{"compound": "Cu3 Na6 O12 Sn1 Ti2", "space_group": "C2/m, no. 12", "method": "DFT (r2SCAN)", "remark": "without LO-TO splitting", "highest phonon wavenumber at q = 0 (without LO–TO splitting) [cm-1]": 623}
{"compound": "BeAl2S4", "space_group": "Pnma", "method": "r2SCAN+rVV10", "formation energy from the elements [eV atom⁻¹]": -1.2}
{"compound": "Pb1 Sc3 Te6", "space_group": "C2/m, no. 12", "method": "DFT (r2SCAN)", "formation energy from the elements [eV atom⁻¹]": -1.1}
{"compound": "GaAlSi2As2", "space_group": "P63mc", "method": "r2SCAN+rVV10", "modulus of rigidity (G) [GPa]": 52, "Young modulus [GPa]": 128}